Calculated properties

According to PBEsol, Co₂PtCu₂ (No. 166) (on the lattice of Co2NiCu2) has an average nearest-neighbor distance of 2.435 Å and an average nearest-neighbor distance at the 12-coordinate Pt site of 2.520 Å.

At the rVV10 level, WMo₂VSe₈ (No. 156) shows an E_form of -0.57 eV atom⁻¹.

According to r2SCAN, Sn2Pb3Se2Te3 (Imm2) has a calculated band gap E_g of 0.30 eV.

According to PET-OMAD-S (machine-learned potential), HfCuSiAs (No. 129) (+1.5% shear strain between [001] and [100]) has a strain energy of 0.702 meV atom⁻¹ and a shearing stress (τ) of 0.993 GPa.

According to HISS, MnNiSi (No. 194) (at 1.5 GPa) (remark: doubtful) has a V/N of 12.3 Å³/atom.

According to MS1, CuCdGe₂As₄ (No. 82) (-1.2% biaxial strain in the (001) plane) (remark: doubtful: the average over energy may be far from the value at the Fermi level itself, and can even change the other way) has a near-Fermi-level density of states (DOS, window half-width ≈ 0.2 eV) of 0.441 states/eV per atom.

At the r2SCAN level, LaPd2Al2 (P4/nmm) (+1.5% biaxial strain in the (001) plane) shows a V/N of 19.9 Å³/atom.

At the optB88-vdW level, orthorhombic MnCoSi (No. 62) (+3% biaxial strain in the (001) plane, other dimensions held) shows a total magnetic moment per atom of 1.15 μB per atom.